Calculated properties

## Ru [R-3m, #166], neutral ruthenium vacancy (site 2 of 2), 36-atom supercell, referenced to the pure elements
r2SCAN meta-GGA results
energy of formation: 2.66 eV

## Al₃CoRu₂ [P4/nmm, #129], neutral aluminum-on-ruthenium antisite (site 2 of 2), 24-atom supercell, referenced to the pure elements
r2SCAN+rVV10 results
energy of formation: 0.22 eV

## BiMoTi₂ [P4/mmm, #123], neutral bismuth monovacancy, 32-atom supercell, referenced to the pure elements
LAK results
remark: doubtful: it includes the strain energy of another functional's geometry
energy of formation: 0.36 eV

## IrMnSnTi [F-43m, #216], neutral iridium-on-tin antisite, 32-atom supercell, referenced to the pure elements
DFT (PBEsol) results
remark: doubtful
energy of formation: 1.16 eV

## ordered Hf₀.₇₅Zr₀.₂₅Ru [Pmmm, #47], neutral zirconium-on-ruthenium antisite (next to 4 Hf and 4 Zr), 32-atom supercell, referenced to the pure elements
r2SCAN meta-GGA results
energy of formation: 3.13 eV

## NbTaTi [P3m1, #156], neutral tantalum-on-niobium antisite, 27-atom supercell, referenced to the pure elements
r2SCAN+SOC results
remark: doubtful: it includes the strain energy of another functional's geometry
energy of formation: 0.07 eV

## Al₂NP [R3m, #160], neutral aluminum monovacancy (4-fold site), 52-atom supercell, referenced to the pure elements
DFT-LDA results
remark: doubtful: it includes the strain energy of another functional's geometry
energy of formation: 1.90 eV

## AgNiSr₃ [P-1, #2], neutral interstitial silver, 30-atom supercell, referenced to the pure elements
PET-OMat-S (machine-learned potential) results
energy of formation: 0.08 eV

## ordered Zr₀.₅Ti₀.₅FeIrAl [P-4m2, #115], neutral iridium-on-aluminum antisite (site 1 of 2), 32-atom supercell, referenced to the pure elements
SevenNet-0 (machine-learned potential) results
energy of formation: 1.19 eV

## ordered K₀.₅Na₀.₅SnCl₃ [R3, #146], neutral tin monovacancy (3-fold site), 30-atom supercell, referenced to the pure elements
DFT-LDA results
remark: doubtful: it includes the strain energy of another functional's geometry
energy of formation: 1.70 eV

## Fe₃Ni₈Pt [P2/m, #10], neutral iron-on-nickel antisite (site 4 of 5), 24-atom supercell, referenced to the pure elements
HSE06 hybrid DFT results
remark: doubtful: it includes the strain energy of another functional's geometry
energy of formation: 0.30 eV

## InNi₅V [P4/mmm, #123], neutral indium-on-vanadium antisite, 28-atom supercell, referenced to the pure elements
r2SCAN meta-GGA results
energy of formation: 1.13 eV

## ordered IrGa₀.₂Al₀.₈ [P4/mmm, #123], neutral iridium monovacancy (site 2 of 3), 40-atom supercell, referenced to the pure elements
DFT (PBEsol) results
energy of formation: 1.40 eV

## TiNbZn2 [P4/mmm], neutral C interstitial, 32-atom cell, from the pure elements
PET-MAD-S 1.6 (machine-learned potential) results
energy of formation: -0.27 eV

## As₄Ca₂Ni₃Pd [P-4m2, #115], neutral calcium monovacancy, 30-atom supercell, referenced to the pure elements
r2SCAN meta-GGA results
energy of formation: 3.69 eV

## Sc4C2F [R-3m], neutral F interstitial, 28-atom cell, from the pure elements
DFT (PBEsol) results
remark: doubtful: the cells may differ in a second way, such as a distortion that only some of them made, so their differences needn't come from the stated change
energy of formation: -5.89 eV

## CuNb₂Zn₃ [P6₃/mmc, #194], neutral copper monovacancy, 36-atom supercell, referenced to the pure elements
r2SCAN meta-GGA results
energy of formation: 1.80 eV

## BaCs₂Sn₂Te₄ [C2/m, #12], neutral tin-on-tellurium antisite (7-fold site), 27-atom supercell, referenced to the pure elements
r2SCAN+D3(BJ)-ATM results
energy of formation: 2.85 eV

## AuBaIn₂Si [I4mm, #107], neutral barium monovacancy, 25-atom supercell, referenced to the pure elements
PET-OMat-S (machine-learned potential) results
energy of formation: 2.83 eV

## LiCa4B3N6 [Im-3m], neutral B vacancy, 28-atom cell, from the pure elements
DFT (PBEsol) results
energy of formation: 4.55 eV

## Ge₁₀SiSn [Cm, #8], neutral germanium monovacancy (site 5 of 10), 36-atom supercell, referenced to the pure elements
optB86b-vdW results
remark: doubtful: it includes the strain energy of another functional's geometry
energy of formation: 0.63 eV

## InSSbTe₂ [P1, #1], neutral indium monovacancy (site 2 of 2), 30-atom supercell, referenced to the pure elements
HSE06+D3(BJ) results
remark: doubtful: it includes the strain energy of another functional's geometry
energy of formation: 2.46 eV

## Ca₄HfN₈Nb₃ [R-3m, #166], neutral carbon interstitial, 32-atom supercell, referenced to the pure elements
optB88-vdW results
remark: doubtful: it includes the strain energy of another functional's geometry
energy of formation: 4.24 eV

## MoTe₈TiW₂ [P-6m2, #187], neutral interstitial tellurium, 36-atom supercell, referenced to the pure elements
rev-vdW-DF2 results
remark: doubtful: it includes the strain energy of another functional's geometry
energy of formation: 2.36 eV

## Nb12Pd3In [Pmmm], neutral Pd vacancy (site 1 of 2), 32-atom cell, from the pure elements
r2SCAN+SOC results
remark: doubtful: it includes the strain energy of another functional's geometry
energy of formation: 3.87 eV

## Mn₁₁Si₅ [Pm-3m, #221], neutral manganese monovacancy (next to 8 Mn), supercell of 32 atoms, under silicon-rich conditions
DFT (PBEsol) results
energy of formation: 1.97 eV

## HfS2 [Fd-3m], neutral Hf vacancy, 24-atom cell, S-rich
SevenNet-l3i5 (machine-learned potential) results
remark: doubtful: the cell, or its vacuum, may be too small for this result
energy of formation: 2.64 eV

## Al₂Ga₄P₃Sb₃ [P3m1, #156], neutral gallium-on-aluminum antisite (next to 3 P and 1 Sb), 36-atom supercell, referenced to the pure elements
MACE-MPA-0 (machine-learned potential) results
energy of formation: 0.27 eV

## Tl2HgSiTe4 [I-42m], neutral Hg vacancy, 32-atom cell, from the pure elements
DFT-LDA results
remark: doubtful: it includes the strain energy of another functional's geometry
energy of formation: 1.74 eV

## ordered Sr₀.₂Ca₀.₈S [C2/m, #12], neutral sulfur monovacancy (next to 5 Ca and 1 Sr), 30-atom supercell, referenced to the pure elements
HSE06 hybrid DFT results
remark: doubtful: it includes the strain energy of another functional's geometry
energy of formation: 5.08 eV

## I₁₂NiSc₇ [R-3, #148], neutral iodine-on-scandium antisite (6-fold site), 40-atom supercell, referenced to the pure elements
r2SCAN+rVV10 results
remark: doubtful: it includes the strain energy of another functional's geometry
energy of formation: 2.06 eV

## Zr5TaC2N4 [P-6m2], neutral Ta vacancy, 48-atom cell, from the pure elements
r2SCAN meta-GGA results
energy of formation: 3.79 eV